Calculated properties

crystal  symmetry  functional  ε1 at 633 nm  ε″(633 nm)
Zr2Ag3In3  Pmmm  r2SCAN meta-GGA  4.2  12
Sn₃Se₂S  #164  r2SCAN+rVV10  18  37
Ba2AuBi3  Pmm2  r2SCAN+rVV10  3.2  17
CaY₂Bi₂  #127  r2SCAN+rVV10  6.7  12
Ca₃Au₇Si₂  #10  r2SCAN meta-GGA  -4.9  18
Sr₂Pt₃GeSi₄  #115  r2SCAN meta-GGA  -7.8  16
Ba2RhPt3Bi4  P-4m2  r2SCAN+rVV10  -0.65  13
HfZrPt  #123  r2SCAN meta-GGA  -0.41  31
ZrRu3C  Pm-3m  r2SCAN meta-GGA  21  17
LaYAl₂  #225  r2SCAN meta-GGA  -5.9  29
MgPd2Ga4  P42/mnm  r2SCAN meta-GGA  -8.5  36
Ti6IrCu  I4/mmm  r2SCAN meta-GGA  -4.1  24
Sr3Pd8Au  R-3m  r2SCAN meta-GGA  -3.6  20
Rh₂CuZn₈  #71  r2SCAN meta-GGA  -9.7  15
SrIrAl  #57  r2SCAN meta-GGA  4.5  18
Ag₂Ga₂Sn  #12  r2SCAN meta-GGA  -19  33